## amorphous SiO2 with 4.1 OH per nm², bis(cyclopentadienyl)dimethylhafnium adsorbed on a full inhibitor layer of trimethoxy(propyl)silane (bound by Si(nPr)(OMe)3 + H* → SiC5H13O2* + CH4O; 2.8 per nm²), less one molecule per cell,, 1.45 nm² cell
transition-state theory on optB88-vdW//r2SCAN+rVV10 results
remark: not checked against measurements; one patch of a glass that a learned potential made; the slab has a lower form; with estimated vibrations
Ea(molecular desorption, 250 °C) in the Arrhenius rate law: 0.96 eV
150 °C rate constant for desorption as the intact molecule, as log10(k/s⁻¹): 6.4
250 °C rate constant for desorption as the intact molecule, as log10(k/s⁻¹): 8.6
350 °C rate constant for desorption as the intact molecule, as log10(k/s⁻¹): 10.1